Computed values

formula, system, method, remark, result
the reaction (Cp)* + O* → cyclo[CCHCHCHCH]* + OH* on Ru(10-15), -, RPBE//rev-vdW-DF2, not checked against measurements, ΔrE for separately adsorbed species 0.32 eV
bare Mo(110) surface, "reaction HfCp(NMe2)3 → Hf(NMe2)3* + C5H5* (HfCp(NMe2)3 = (cyclopentadienyl)tris(dimethylamido)hafnium), supercell area of 1.12 nm²", r²SCAN+rVV10, not checked against measurements, "reaction energy with the products still adsorbed, referenced to the separated reactants -3.85 eV"
"SiClI(ads) → SiCl(ads) + I(ads) on TiSi(210) (Si termination, b < c < a setting)", -, rev-vdW-DF2, not checked against measurements, ΔrE for separately adsorbed species 0.09 eV
reaction WH2Cp2* + H* → WHCp2* + H2* on W(110), -, optB88-vdW//rev-vdW-DF2, this method puts whole depositions too far uphill, ΔrE for separately adsorbed species 0.89 eV